Calculated properties

crystal; space group; functional; near-Fermi-level density of states (DOS, window half-width ≈ 0.4 eV) [states/eV per atom]
BaMgGa; P4/nmm; MGGAC; 0.660